Simulation summary

Within PBEsol, SnNb2O6 in C2/c (-3.6% uniaxial strain along [100]) (remark: without LO-TO splitting) is found to have a highest-frequency Γ mode without LO–TO splitting of 877 cm^-1.